{"formula": "Sb substituting for Ge in plane 3 (site 4, 2 Ge and 2 Si neighbors) at the a-Ti0.50(Si,Ge)0.50/Si0.5Ge0.5 interface, sample 3", "xc": "r2SCAN (VASP, relaxed)", "impurity segregation energy from the bulk [eV]": -0.802, "electron Schottky barrier shift ΔφBn [eV]": -0.400, "ΔV (doped − undoped) [Å^3]": 12.6}
{"formula": "antimony impurity occupying silicon site 1 in plane 2, surrounded by 4 Si, at an amorphous Co0.50Si0.50 contact on silicon (sample 4)", "xc": "r2SCAN (VASP, relaxed)", "impurity segregation energy from the bulk [eV]": -0.739, "electron Schottky barrier shift ΔφBn [eV]": -0.341, "ΔV (doped − undoped) [Å^3]": 7.54}
{"formula": "Ga substituting for Ge in plane 3 (site 3, 2 Ge and 2 Si neighbors) at the a-Ti0.50(Si,Ge)0.50/Si0.5Ge0.5 interface, sample 10", "xc": "r2SCAN (VASP, relaxed)", "impurity segregation energy from the bulk [eV]": -0.374, "electron Schottky barrier shift ΔφBn [eV]": 0.346, "ΔV (doped − undoped) [Å^3]": -3.86}
{"formula": "boron impurity occupying silicon site 1 in plane 1, surrounded by 4 Si, at an amorphous Hf0.50Si0.50 contact on silicon (sample 1)", "xc": "PET-MAD (a learned potential, unrelaxed)", "impurity segregation energy from the bulk [eV]": -0.166}
{"formula": "interstitial C in an amorphous Ti0.50Si0.50 contact film on Si (site 2, coordinated to 1 Ti, sample 4)", "xc": "r2SCAN (VASP, relaxed)", "impurity segregation energy from the bulk [eV]": -1.01, "electron Schottky barrier shift ΔφBn [eV]": 0.189, "ΔV (doped − undoped) [Å^3]": 11.9}
{"formula": "C-for-Si substitution in layer 4 of a-Ti0.62(Si,Ge)0.38/Si0.5Ge0.5 interface sample 3 (site 1, NN: 2 Ge + 2 Si)", "xc": "HSE06 + SOC", "impurity segregation energy from the bulk [eV]": 0.0517, "electron Schottky barrier shift ΔφBn [eV]": -0.0792}
{"formula": "S impurity occupying Ge site 6 in the amorphous Ti0.50Ge0.50 contact film on Ge (sample 2, neighbouring atoms: 4 Ti and 3 Ge)", "xc": "PET-MAD (a learned potential, unrelaxed)", "impurity segregation energy from the bulk [eV]": -2.22}
{"formula": "In_Si at the a-Ti0.62Si0.38/Si contact (sample 1, plane 2, site 4, neighbours: 1 Ti, 4 Si)", "xc": "PET-MAD (a learned potential, unrelaxed)", "impurity segregation energy from the bulk [eV]": -0.607}
{"formula": "P for Ge in plane 4 (site 3, with 1 Ge and 3 Si as neighbours) at a contact of amorphous Ti0.50(Si,Ge)0.50 on Si0.5Ge0.5, sample 6", "xc": "HSE06 + SOC", "impurity segregation energy from the bulk [eV]": -0.724, "electron Schottky barrier shift ΔφBn [eV]": -0.639}
{"formula": "boron impurity occupying silicon site 1 in plane 4, surrounded by 4 Si, at an amorphous Co0.50Si0.50 contact on silicon (sample 4)", "xc": "PET-MAD (a learned potential, unrelaxed)", "impurity segregation energy from the bulk [eV]": -0.0568}
{"formula": "Sn-for-Si substitution in layer 1 of a-Ti0.50(Si,Ge)0.50/Si0.5Ge0.5 interface sample 15 (site 1, NN: 3 Ge + 1 Si)", "xc": "r2SCAN (VASP, relaxed)", "impurity segregation energy from the bulk [eV]": -0.417, "electron Schottky barrier shift ΔφBn [eV]": 0.0293, "ΔV (doped − undoped) [Å^3]": 9.06}
{"formula": "In-for-Si substitution in layer 3 of a-Ti0.50(Si,Ge)0.50/Si0.5Ge0.5 interface sample 9 (site 1, NN: 2 Ge + 2 Si)", "xc": "r2SCAN (VASP, relaxed, spin orbit: False)", "impurity segregation energy from the bulk [eV]": -0.556, "electron Schottky barrier shift ΔφBn [eV]": 0.507, "ΔV (doped − undoped) [Å^3]": 6.10}
{"formula": "selenium impurity occupying silicon site 1 in plane 5, surrounded by 4 Si, at an amorphous Ti0.50Si0.50 contact on silicon (sample 23)", "xc": "r2SCAN (VASP, relaxed)", "impurity segregation energy from the bulk [eV]": -0.201, "electron Schottky barrier shift ΔφBn [eV]": -0.575, "ΔV (doped − undoped) [Å^3]": 4.88}
{"formula": "As-for-Si substitution on the amorphous side of the Ti0.50(Si,Ge)0.50/Si0.5Ge0.5 junction (sample 15, site 2, local environment: 1 Ti, 2 Ge, 2 Si)", "xc": "PET-MAD (a learned potential, unrelaxed)", "impurity segregation energy from the bulk [eV]": -0.262}
{"formula": "arsenic impurity occupying silicon site 4 in plane 4, surrounded by 4 Si, at an amorphous Ti0.50Si0.50 contact on silicon (sample 9)", "xc": "HSE06 + SOC", "impurity segregation energy from the bulk [eV]": -0.134, "electron Schottky barrier shift ΔφBn [eV]": -0.365}
{"formula": "Sn at film void site 2 (neighbors Ti ×2, Si ×9) in a-Ti0.50Si0.50/Si contact stack sample #8", "xc": "PET-MAD (a learned potential, unrelaxed)", "impurity segregation energy from the bulk [eV]": 3.23}
{"formula": "antimony impurity replacing silicon at film site 1, surrounded by 4 Si atoms, in sample 3 of an amorphous Ti0.33Si0.67 contact to silicon", "xc": "PET-MAD (a learned potential, unrelaxed)", "impurity segregation energy from the bulk [eV]": -0.463}
{"formula": "B_Ge on the film side of the a-Ti0.33(Si,Ge)0.67/Si0.5Ge0.5 interface (site 9, coordinated by 7 Ti and 1 Si, sample 2)", "xc": "PET-MAD (a learned potential, unrelaxed)", "impurity segregation energy from the bulk [eV]": -0.313}
{"formula": "Al for Ge in the film (site 17, with 5 Ti, 1 Ge and 3 Si as neighbours) at a contact of amorphous Ti0.50(Si,Ge)0.50 on Si0.5Ge0.5, wide sample 3", "xc": "HSE06 + SOC", "impurity segregation energy from the bulk [eV]": -0.65, "electron Schottky barrier shift ΔφBn [eV]": 0.00817}
{"formula": "Al_Si at the a-Ti0.50Si0.50/Si contact (sample 4, plane 2, site 4, neighbours: 1 Ti, 4 Si)", "xc": "r2SCAN (VASP, relaxed, force limit: 0.01)", "impurity segregation energy from the bulk [eV]": -0.997, "electron Schottky barrier shift ΔφBn [eV]": 0.245, "ΔV (doped − undoped) [Å^3]": 0.233}
{"formula": "boron impurity occupying silicon site 2 in plane 2, surrounded by 4 Si, at an amorphous Ti0.33Si0.67 contact on silicon (sample 4)", "xc": "PET-MAD (a learned potential, unrelaxed)", "impurity segregation energy from the bulk [eV]": -0.0496}
{"formula": "phosphorus impurity occupying germanium site 2 in plane 2, surrounded by 4 Ge, at an amorphous Ti0.50Ge0.50 contact on germanium (sample 1)", "xc": "r2SCAN (VASP, relaxed)", "impurity segregation energy from the bulk [eV]": -0.398, "electron Schottky barrier shift ΔφBn [eV]": -0.291, "ΔV (doped − undoped) [Å^3]": -3.39}
{"formula": "sulfur impurity in a cavity of the amorphous Ti0.50(Si,Ge)0.50 overlayer at its contact with the Si0.5Ge0.5 substrate (site 3, neighbouring 3 Ti, 3 Ge and 2 Si, sample 5)", "xc": "PET-MAD (a learned potential, unrelaxed)", "impurity segregation energy from the bulk [eV]": 1.05}
{"formula": "Sb-for-Si substitution in layer 2 of a-Ni0.50(Si,Ge)0.50/Si0.5Ge0.5 interface sample 1 (site 2, NN: 2 Ge + 2 Si)", "xc": "r2SCAN (VASP, relaxed)", "impurity segregation energy from the bulk [eV]": -0.859, "electron Schottky barrier shift ΔφBn [eV]": -0.289, "ΔV (doped − undoped) [Å^3]": 9.75}
{"formula": "antimony impurity occupying germanium site 1 in plane 4, surrounded by 4 Ge, at an amorphous Ni0.50Ge0.50 contact on germanium (sample 3)", "xc": "r2SCAN (VASP, relaxed)", "impurity segregation energy from the bulk [eV]": -0.325, "electron Schottky barrier shift ΔφBn [eV]": -0.784, "ΔV (doped − undoped) [Å^3]": 8.94}
{"formula": "indium impurity occupying silicon site 4 in plane 4, surrounded by 4 Si, at an amorphous Mo0.33Si0.67 contact on silicon (sample 4)", "xc": "r2SCAN (VASP, relaxed, spin orbit: False)", "impurity segregation energy from the bulk [eV]": -0.297, "electron Schottky barrier shift ΔφBn [eV]": 0.389, "ΔV (doped − undoped) [Å^3]": 6.05}
{"formula": "amorphous Ni0.50(Si,Ge)0.50 contact on Si0.5Ge0.5 (sample 4) with P in place of the plane-2 Si atom at site 4 (adjacent to 1 Ni, 2 Ge and 2 Si)", "xc": "PET-MAD (a learned potential, unrelaxed)", "impurity segregation energy from the bulk [eV]": -0.517}
{"formula": "phosphorus impurity occupying silicon site 1 in plane 3, surrounded by 4 Si, at an amorphous Co0.50Si0.50 contact on silicon (sample 2)", "xc": "PET-MAD (a learned potential, unrelaxed)", "impurity segregation energy from the bulk [eV]": -0.339}
{"formula": "Al in a void of the film (site 2, with 1 Mo and 5 Si as neighbours) at a contact of amorphous Mo0.33Si0.67 on Si, sample 3", "xc": "r2SCAN (VASP, relaxed)", "impurity segregation energy from the bulk [eV]": -0.993, "electron Schottky barrier shift ΔφBn [eV]": -0.063, "ΔV (doped − undoped) [Å^3]": 0.646}
{"formula": "gallium impurity occupying silicon site 2 in plane 3, surrounded by 4 Si, at an amorphous Ti0.50Si0.50 contact on silicon (sample 22)", "xc": "HSE06 + SOC", "impurity segregation energy from the bulk [eV]": -0.597, "electron Schottky barrier shift ΔφBn [eV]": 0.595}
{"formula": "As for Si in plane 3 (site 1, with 4 Si as neighbours) at a contact of amorphous Zr0.50Si0.50 on Si, sample 1", "xc": "PET-MAD (a learned potential, unrelaxed)", "impurity segregation energy from the bulk [eV]": -0.301}
{"formula": "Sb for Si in plane 2 (site 1, with 4 Si as neighbours) at a contact of amorphous Y0.33Si0.67 on Si, sample 2", "xc": "r2SCAN (VASP, relaxed)", "impurity segregation energy from the bulk [eV]": -0.681, "electron Schottky barrier shift ΔφBn [eV]": -0.440, "ΔV (doped − undoped) [Å^3]": 8.95}